Computed values

O vacancy with 2 added H atoms near the monoclinic HfO₂(001)/amorphous SiO₂ interface, 2.0 Å from interface 1 on the amorphous SiO₂ side | TASK (remark: one site in one model; the same calculation in HSE06 missed its lab check) | (+2/0) charge transition level above the VBM of monoclinic HfO₂ 3.20 eV